DFT results

At the r2SCAN+rVV10 with HSE06 band edges level, P2/c InNbO4(110) on Pnma GdAlO3(100) (remark: 4f levels left out) shows a valence offset (film less substrate) of 0.504 eV and a conduction offset (film less substrate) of -1.46 eV.

At the r2SCAN+rVV10 with HSE06 band edges level, a 4H-CdBr₂(0001) [4H polytype]/rhombohedral KHoS₂(0001) junction (remark: 4f levels left out) shows a valence offset (film less substrate) of -3.63 eV and a conduction offset (film less substrate) of -2.92 eV.

According to r2SCAN+rVV10 with HSE06 band edges, a cubic CaS(100)/cubic ZnSe(100) junction has a valence offset (film less substrate) of -0.793 eV and a conduction offset (film less substrate) of 0.261 eV.

At the r2SCAN+rVV10 with HSE06 band edges level, a SiO₂(100) [P4₁2₁2]/hexagonal CdSe(11-20) junction shows a valence offset (film less substrate) of -3.30 eV and a conduction offset (film less substrate) of 2.80 eV.

At the r2SCAN+rVV10 with HSE06 band edges level, a rock-salt KF(100)/orthorhombic AlGaN₂(010) [wurtzite (10-10)] junction, fit 2 shows a valence offset (film less substrate) of -3.71 eV and a conduction offset (film less substrate) of 0.303 eV.

According to r2SCAN+rVV10 with HSE06 band edges, a hexagonal WSe₂(0001)/orthorhombic BaPdS₂(110) junction, fit 2 has a valence offset (film less substrate) of -0.333 eV and a conduction offset (film less substrate) of -0.120 eV.

At the r2SCAN+rVV10 with HSE06 band edges level, a cubic SrF₂(111)/monoclinic TiS₃(001) junction shows a valence offset (film less substrate) of -3.83 eV and a conduction offset (film less substrate) of 4.16 eV.

At the r2SCAN+rVV10 with HSE06 band edges level, a cubic Xe(111)/tetragonal BaAu₂O₄(110) junction shows a valence offset (film less substrate) of -1.91 eV and a conduction offset (film less substrate) of 2.06 eV.

At the r2SCAN+rVV10 with HSE06 band edges level, a cubic GaAs(100)/tetragonal ZnGeAs₂(100) junction, fit 2 shows a valence offset (film less substrate) of -0.0897 eV and a conduction offset (film less substrate) of 0.195 eV.

According to r2SCAN+rVV10 with HSE06 band edges, a rock-salt LiI(100)/orthorhombic RuP₂(101) junction has a valence offset (film less substrate) of -1.59 eV and a conduction offset (film less substrate) of 2.33 eV.

According to r2SCAN+rVV10 with HSE06 band edges, an orthorhombic AlGaN₂(110) [wurtzite (10-10)]/zircon-type YVO₄(110) junction, fit 2 has a valence offset (film less substrate) of 2.40 eV and a conduction offset (film less substrate) of 2.33 eV.

According to r2SCAN+rVV10 with HSE06 band edges, Fm-3m NaF(100) on R-3m RbPrSe2(0001), fit 3 (remark: 4f levels left out) has a valence offset (film less substrate) of -5.71 eV and a conduction offset (film less substrate) of 0.612 eV.

At the r2SCAN+rVV10 with HSE06 band edges level, Fm-3m CaO(100) on Pnma Ba3GeO(010) shows a valence offset (film less substrate) of -3.41 eV and a conduction offset (film less substrate) of 1.32 eV.

According to r2SCAN+rVV10 with HSE06 band edges, a cubic RbF(100)/rhombohedral NaLuS₂(10-14) junction has a valence offset (film less substrate) of -4.67 eV and a conduction offset (film less substrate) of -0.179 eV.

According to r2SCAN+rVV10 with HSE06 band edges, a cubic MgTe₂(100)/rhombohedral Bi₂Se₃(0001) junction has a valence offset (film less substrate) of 0.287 eV and a conduction offset (film less substrate) of 1.81 eV.

At the r2SCAN+rVV10 with HSE06 band edges level, a tetragonal SnO₂(101)/monoclinic Nb₂O₅(100) junction shows a valence offset (film less substrate) of 0.00485 eV and a conduction offset (film less substrate) of -1.25 eV.